Computed values

MN15-L run on tetragonal ScHfRhZn intermetallic [P4mm] (remark: doubtful) finished: D(E) averaged from about 0.2 eV below to about 0.2 eV above EF = 0.759 states/eV per atom, avg. Fermi velocity vF = 3.128 10⁵ m/s
HSE06 hybrid DFT run on tetragonal NiAgIn₄ intermetallic [P4/mmm], at a pressure of 1.5 GPa finished: D(E) averaged from about 0.2 eV below to about 0.2 eV above EF = 0.281 states/eV per atom
MS0 run on Fe2CoPd [Cmmm] finished: D(E) averaged from about 0.2 eV below to about 0.2 eV above EF = 0.614 states/eV per atom, avg. Fermi velocity vF = 4.113 10⁵ m/s, spin polarization near EF = -56.56 %, maximum local spin moment = 2.952 μ_B
LDA+U run on trigonal MgYAlPb₂ intermetallic [P3m1] finished: D(E) averaged from about 0.2 eV below to about 0.2 eV above EF = 0.219 states/eV per atom
r2SCAN meta-GGA run on rhombohedral Ga₃AlN₂Sb₂ [R3m] finished: D(E) averaged from about 0.2 eV below to about 0.2 eV above EF = 0.269 states/eV per atom
DFT-LDA run on tetragonal LaPdInGa₂ intermetallic [I4̄m2] finished: D(E) averaged from about 0.2 eV below to about 0.2 eV above EF = 0.424 states/eV per atom
DFT-LDA run on orthorhombic scandium germanide (ScGe) [Cmcm] finished: D(E) averaged from about 0.2 eV below to about 0.2 eV above EF = 0.528 states/eV per atom, avg. Fermi velocity vF = 4.290 10⁵ m/s
vdW-DF-cx run on rhombohedral Sr₂PdCu intermetallic [R3m] finished: D(E) averaged from about 0.2 eV below to about 0.2 eV above EF = 0.654 states/eV per atom, avg. Fermi velocity vF = 4.630 10⁵ m/s
HSE06 hybrid DFT run on tetragonal MgLa₃Y₂ intermetallic [P4/mmm] finished: D(E) averaged from about 0.2 eV below to about 0.2 eV above EF = 1.022 states/eV per atom
HSE06 hybrid DFT run on Ta2W3C2N3 [P3m1] finished: D(E) averaged from about 0.2 eV below to about 0.2 eV above EF = 0.159 states/eV per atom
HSE06 hybrid DFT run on Sn2SSeTe2 [R3m] finished: D(E) averaged from about 0.2 eV below to about 0.2 eV above EF = 0.474 states/eV per atom
r2SCAN+D3(BJ)-ATM+SOC run on TiTa4Mo [C2/m], +1.5% uniaxial strain along [100], other dimensions held finished: D(E) averaged from about 0.2 eV below to about 0.2 eV above EF = 1.232 states/eV per atom, strain energy Es = 3.432 meV/atom, σ (uniaxial, tension positive) = 4.178 GPa
rSCAN run on cubic TiTa₂Mo intermetallic [Fm3̄m], in the TiV₂Mo lattice finished: D(E) averaged from about 0.2 eV below to about 0.2 eV above EF = 1.173 states/eV per atom, avg. Fermi velocity vF = 5.530 10⁵ m/s
DFT-LDA run on C40 VSi₂ [P6₂22], +2.4% strain along [112̄0], no Poisson relaxation finished: D(E) averaged from about 0.2 eV below to about 0.2 eV above EF = 0.578 states/eV per atom, strain energy Es = 8.274 meV/atom, σ (uniaxial, tension positive) = 8.859 GPa
PBEsol+SOC run on tetragonal SrMg₃La₂ intermetallic [P4/mmm] finished: D(E) averaged from about 0.2 eV below to about 0.2 eV above EF = 0.966 states/eV per atom
AM05 run on cubic Y₃SiC [Pm3̄m], in the Sc₃SiC lattice finished: D(E) averaged from about 0.2 eV below to about 0.2 eV above EF = 0.312 states/eV per atom